{"formula": "monoclinic RaP3", "sg": "P21/c", "xc": "r2SCAN+rVV10", "phosphorus 3p occupation number per atom": 3.8, "normalized first moment of the occupied P 3p projected density of states about the VBM [eV]": -3.35}
{"formula": "Fr4AuCl3", "sg": "Cmmm", "xc": "r2SCAN+rVV10", "energy separation ΔE to the next valence band [eV]": 1.04}
{"formula": "rhombohedral BaCaPtAl", "sg": "R3m", "xc": "r2SCAN+rVV10", "hyperbolic spectral bandwidth Δ(ħω) [eV]": 0.00, "average imaginary part of the interband relative permittivity (800–2500 nm)": 30}
{"formula": "hexagonal DyCu3Ga2", "sg": "P6/mmm", "xc": "r²SCAN", "bulk modulus K [GPa]": 114}